r2SCAN meta-GGA predicts that BaRhCu2 in R-3m (remark: metallic, and in good metals electrons carry most of the heat) has a Wiedemann–Franz electronic thermal conductivity at 300 K of 47 W m⁻¹ K⁻¹, a K/μ of 2.97, a longitudinal sound velocity of 3.81 km s⁻¹, a S-wave velocity VS of 1.84 km s⁻¹, an average elastic wave velocity vm of 2.06 km s⁻¹, a T_Debye of 221 K and a glass limit of κ_lat of 0.54 W m⁻¹ K⁻¹.